Simulation summary

WS2, recoiling W atom, 2H polytype, bonded to 6 S, 150-atom cell at 0 K, at r2SCAN+rVV10's lattice, kicked along [0.69 0.31 -1 -0.51], 31° from pointing at a bonded neighbour, on a line that passes 1.2 Å from the S atom 2.1 Å ahead, one trajectory after a recoil of 17.2 eV; PBEsol on r2SCAN geometries (remark: not checked against measurements); potential energy over the perfect crystal's (at the trajectory's highest frame) 13.60 eV
cubic cadmium monosulfide (CdS) (F-43m), (1 1 1)-oriented surface, 20.4 Å slab, relaxed in the 1×1 cell, cut between atomic planes 2.54 Å apart, with Cd outermost on one side and S on the other, on the side cut with Cd outermost, for the outermost Cd atom; r²SCAN (remark: may depend on the slab's thickness); outward displacement from the bulk site -0.15 Å; lateral displacement from the bulk site 0.01 Å; Bader charge 0.74 e; shortest Cd-S distance 2.47 Å
protonolysis reaction Zr(CH<sub>3</sub>O)Cl<sub>3</sub>(g) + CH<sub>3</sub>OH(g) → Zr(CH<sub>3</sub>O)<sub>2</sub>Cl<sub>2</sub>(g) + HCl(g); r2SCAN-D4//ωB97X-D3(BJ) (remark: the same calculation in ωB97M-V missed its lab check on activation energies; the saddle lies below the separated products); activation enthalpy at 298 K (from separated reactants, singlet path) -3.2 kJ/mol
HfZrO4 (Pc), C on O's site, on the O site with 2 Hf + 2 Zr neighbours at a mean 2.19 Å, net spin 1 μB at charge -1 and 0 μB at charge -2; HISS (remark: one charge is never the lowest (negative U); such values missed their lab check); relaxation energy (charge -1, from the geometry of charge -2) 1.09 eV; Huang Rhys factor (charge -1, from the geometry of charge -2) 29; effective phonon energy (charge -1, along the -1/-2 configuration coordinate) 31 meV; relaxation energy (charge -2, from the geometry of charge -1) 1.12 eV; Huang Rhys factor (charge -2, from the geometry of charge -1) 29; effective phonon energy (charge -2, along the -1/-2 configuration coordinate) 32 meV
(010)-oriented α-MoO<sub>3</sub> with 3.1 HBr/nm² adsorbed on a previously adsorbate-free surface, reaction HBr(g) → HBr(surface, split or whole), 1.29 nm² cell; RPBE//r2SCAN+rVV10 (remark: not checked against measurements; a rebuilt layer, which a real surface needn't reach; the slab may be too thin); mean reaction energy (from zero up to this coverage) -0.06 eV; mean reaction energy (from 1.5 per nm² up to this coverage) -0.25 eV
amorphous In-Ga-Zn oxide (In:Ga:Zn = 1:1:2), O atom (bonded to 2 Ga and 1 Zn; 2.49 Å from the defect) at an O vacancy with one H 3.1 Å away (charge -1; as H on metal; the missing O was bonded to 2 Ga and 1 Zn; the metals nearest to the vacant site are In at 1.8 Å, Zn at 2.1 Å, Ga at 2.7 Å, In at 3.0 Å and Ga at 3.1 Å); r²SCAN (remark: such values missed their lab check; a learned potential made the glass; it may ionize in a larger cell; metals trap two of the electrons, and in HSE06 such forms are almost never as stable as charge +1); quadrupole coupling C_Q of ¹⁷O 6.03 MHz; field-gradient asymmetry η 0.84
[Zn(C<sub>7</sub>H<sub>4</sub>O<sub>3</sub>)(H<sub>2</sub>O)<sub>4</sub>] dissolved in water, octahedral, singlet, ligand bound by 1 carboxyl O and 1 phenolic O; ligand, in any protonation state: salicylate; B3LYP-D4/C-PCM with no outer waters; highest harmonic wavenumber 3832 cm-1
gaseous LaMe2, name: dimethyllanthanum; binary-encounter-Bethe (BEB) theory on G0W0 levels//ωB97X-D3(BJ) (remark: not checked against measurements); total electron-impact ionization cross section at 50 eV 15.1 Å²; total electron-impact ionization cross section at 70 eV 15.0 Å²; total electron-impact ionization cross section at 100 eV 13.9 Å²; total electron-impact ionization cross section at 200 eV 10.3 Å²; total electron-impact ionization cross section at 500 eV 5.79 Å²; total electron-impact ionization cross section at 1000 eV 3.44 Å²